Simulation summary

formula & space group & case & theory & remark & result \\
\hline
gas-phase protolysis Ni(CH2CHCH2)Cp + CH3OH → Ni(CH3O)Cp + CH3CHCH2 & - & - & transition-state theory with Eckart tunneling on r2SCAN-D4//ωB97X-D3(BJ) & the same calculation in ωB97M-V missed its lab check on rates; needs a change of spin, so may be far slower & log10 of the high-pressure-limit rate constant (cm³ molecule⁻¹ s⁻¹) for the triplet pathway at 100 °C -23.2; log10 of the high-pressure-limit rate constant (cm³ molecule⁻¹ s⁻¹) for the triplet pathway at 200 °C -21.1; log10 of the high-pressure-limit rate constant (cm³ molecule⁻¹ s⁻¹) for the triplet pathway at 300 °C -19.7; log10 of the high-pressure-limit rate constant (cm³ molecule⁻¹ s⁻¹) for the triplet pathway at 400 °C -18.7 \\
rutile tin dioxide & P42/mnm & ruthenium at an interstitial site (Ru_i) & r2SCAN with HSE06 band edges & a lower state may be missing; an unsure finite-size correction; such peaks were too low in GaN & photoluminescence peak energy for radiative recombination of a valence-band hole with the defect in charge state +2 0.91 eV \\
clean Mo(110) & - & H2 adsorbed on a full inhibitor layer of diethyl sulfide (bound by Et2S → C2H5S* + C2H5*; 2.6 per nm²), 10 Pa gas pressure, 1.54 nm² cell & transition-state theory on optB88-vdW//r2SCAN+rVV10 & r2SCAN+rVV10 missed its lab check on layers' densities and losses; the reference surface relaxed to a lower form & log10(θ) at adsorption-desorption equilibrium for the intact molecule, 250 °C, reactions ignored -6.5 \\
lone Cu adatom on 1.5% biaxially compressed Ir(111) & - & - & transition-state theory on r2SCAN+rVV10 & not checked against measurements & rate constant k_hop(25 °C) per path, easiest direction 4.6e+09 s⁻¹; rate constant k_hop(100 °C) per path, easiest direction 1.6e+10 s⁻¹; rate constant k_hop(250 °C) per path, easiest direction 6.5e+10 s⁻¹ \\
amorphous 4:1:1 indium-gallium-zinc oxide & - & O atom (bonded to 3 In and 1 Zn; 3.12 Å from the defect) at interstitial H (charge -1; as H on metal; nearest metals In at 1.8 Å, In at 2.0 Å, In at 2.9 Å, In at 3.0 Å and Ga at 3.0 Å) & LAK on r2SCAN geometries & such values missed their lab check; a learned potential made the glass; usually not the lowest form at this charge & oxygen-17 quadrupolar coupling C_Q 2.59 MHz \\
amorphous SiO2 with 4.1 OH per nm² & - & Mo(CO)6 adsorbed on a full inhibitor layer of 1,2,4-triazole (bound by triazole + OH* → C2H2N3* + H2O; 3.4 per nm²), less one molecule per cell,, 1.45 nm² cell & transition-state theory on optB88-vdW//r2SCAN+rVV10 & not checked against measurements; one patch of a glass that a learned potential made; the slab has a lower form; with estimated vibrations & Arrhenius parameter E_a of molecular desorption at 250 °C 0.74 eV; log10 of the rate coefficient for molecular desorption in s⁻¹ at 150 °C 7.5; log10 of the rate coefficient for molecular desorption in s⁻¹ at 250 °C 9.3; log10 of the rate coefficient for molecular desorption in s⁻¹ at 350 °C 10.4 \\
wurtzite beryllium oxide & P63mc & vacancy-hydrogen pair (V_Be–H_i), ground-state configuration in each charge state & HSE06 & not checked against measurements & CTL (0/-1) referenced to the valence band edge, cell volume changed hydrostatically by -1.5% 1.576 eV; CTL (0/-1) referenced to the valence band edge, cell volume changed hydrostatically by +1.5% 1.562 eV; (0/-1) charge transition level above the VBM at -2% biaxial strain in the (001) plane 1.512 eV; (0/-1) charge transition level above the VBM at +2% biaxial strain in the (001) plane 1.504 eV; ε(0/-1) − E_VBM for the lowest-energy orientation under [100] uniaxial stress at -1% strain 1.565 eV; ε(0/-1) − E_VBM for the lowest-energy orientation under [100] uniaxial stress at +1% strain 1.555 eV \\
amorphous Ga2O3 & - & O atom (of those within 4 Å) whose 1s level changes most at an O vacancy holding one H (charge +1) & r2SCAN & such values missed their lab check; a learned potential made the glass; some sites include a lasting rearrangement of the glass & average absolute ¹⁷O quadrupole coupling constant C_Q for 12 sites 5.81 MHz; smallest absolute ¹⁷O NQCC (C_Q) of 12 oxygen sites 4.26 MHz; unsigned ¹⁷O QCC (C_Q), max. over 12 sites 7.37 MHz; ¹⁷O C_Q magnitude std. dev. (1σ, 12 sites) 0.98 MHz \\
near-interfacial V_O in an amorphous HfO2/InGaZnO4 bilayer, both layers amorphous & - & site with 2 Ga and 1 Hf neighbors in amorphous InGaZnO4, 0.9 Å away from interface 2 & HISS & one site in one model; one charge is only metastable; the glass itself may hold the carrier; a nearby site is lower; a lower state of another sort isn't counted; a lower structure may be missing; the same calculation in HSE06 missed its lab check & E_t − E_v (+2/0), a-InGaZnO4 4.24 eV \\
the reaction NH2* + O* → NH* + OH* on Si-terminated Mo3Si(110) & - & - & harmonic transition-state theory on r2SCAN+rVV10//rev-vdW-DF2 & the same calculation in rev-vdW-DF2 missed its lab check on barriers & 300 °C reverse rate constant per site at unit coverages, log10(k/s⁻¹) 10.2 \\
hexagonal ruthenium & P63/mmc & off-center F on the Ru site & r2SCAN & not checked against measurements & formation energy above that of the most favorable F site 0.00 eV \\
YAG (YAG) & Ia-3d & germanium atom occupying an yttrium lattice site (GeY), chemical potentials referenced to the elemental phases & r2SCAN with HSE06 band edges & not checked against measurements & ΔH_f (E_F = E_VBM + E_g/2) 8.38 eV; equilibrium charge state for a mid-gap Fermi level 1 e \\
germanium vacancy (V_Ge) near the interface of SiO2 with (001)-oriented Si0.75Ge0.25 biaxially strained to match silicon & - & 6.3 Å into the Si0.75Ge0.25 from interface 1, at a site bonded to 1 Ge + 3 Si, Fermi level at the VBM of Si0.75Ge0.25, against Ge & HISS & one site in one model; a nearby site is lower; a lower state of another sort isn't counted; not converged with the cell's size; not checked against measurements & formation energy of the defect with charge q = -2 6.17 eV \\
polar o-Hf0.5Zr0.5O2 with 9.38% of the cations replaced by Zn and 4.69% of the O sites left vacant as compensation & - & mechanically free, single Zr15Hf14Zn3O61 SQS, monodomain, long axis as 1, polarization as 3, sign of P taken from the fluorite reference & PBEsol & not checked against measurements; linear only in small strains & e33 piezoelectric coefficient -0.91 C/m²; e31 piezoelectric coefficient -0.17 C/m²; e32 piezoelectric coefficient -1.10 C/m²; e15 piezoelectric coefficient 0.19 C/m²; e24 piezoelectric coefficient 0.77 C/m² \\
the reactant complex of the gas-phase reaction Ru(chd)(CO)2 + SiH(OSiH3)3 → RuH(Si(OSiH3)3)(chd)(CO)2 & - & singlet; second reactant: a molecular model of a hydride; surface modeled: silica; chd: 1,3-cyclohexadiene & ωB97X-D3(BJ) & - & r_H–Si (bond cleaved in the reaction) 1.46 Å; Mayer bond order of the reaction's scissile H–Si bond 1.00; Ru–H distance (bond formed in the reaction) 3.44 Å; Ru-H Mayer bond order (bond formed by the reaction) 0.00; Ru–Si distance (bond formed in the reaction) 3.29 Å; Ru-Si Mayer bond order (bond formed by the reaction) 0.04 \\
hexagonal CaPt2 & P63/mmc & DFT-r2SCAN optimised crystal structure & r2SCAN with spin–orbit coupling + Boltzmann transport with a constant mean free path & the same calculation in r2SCAN missed its lab check & Hall carrier density at 295 K from the absolute value of the average Hall coefficient 0.893 ×10²² cm⁻³; carrier Hall mobility normalised to a mean free path of 1 nm at 295 K 2.80 cm²/(V s) \\